At the PBEsol+DMFT level, SnMnO4 (space group P21/c) shows a largest persistent d-electron local moment in the paramagnet of 2.980 μB and a max. instantaneous d moment of 3.176 μB.